Simulation summary

rev-vdW-DF2 run on uncoated beta-Ga2O3(010), ordered monolayer of the amine C6H7N (R-NH2 → RNH2*, R = phenyl), packing density 1.46 molecules/nm², 1 per supercell finished: average number of bonds to the surface = 1 per molecule, bond length between the molecule's anchoring N atom and the substrate Ga = 2.06 Å
rev-vdW-DF2 run on bare AlN(10-10), ordered monolayer of the thiol C12H10S (R-SH → RS* + H*, R = biphenyl-4-yl, H* on a surface anion), 4.32 molecules per nm², 2 per cell finished: average number of bonds to the surface = 1.5 per molecule, mean S_ads–Al_surf bond length = 2.41 Å
rev-vdW-DF2 run on bare tetragonal SrTiO3(001), TiO2-ended, ordered monolayer of C6H6O (R-OH → RO* + H*, R = phenyl, H* on a surface anion), 2.2 molecules per nm², 2 per cell finished: average number of bonds to the surface = 1.5 per molecule, mean O_ads–Ti_surf bond length = 1.88 Å, bond length between the molecule's anchoring C atom and the substrate Ti = 2.75 Å
rev-vdW-DF2 run on (111) face of bare iridium, ordered monolayer of the phosphonic acid C12H11O3P (R-PO(OH)2 → RPO3H* + ½ H2, R = biphenyl-4-yl), packing density 3.93 molecules/nm², 2 per supercell finished: average number of bonds to the surface = 2 per molecule, mean O_ads–Ir_surf bond length = 2.16 Å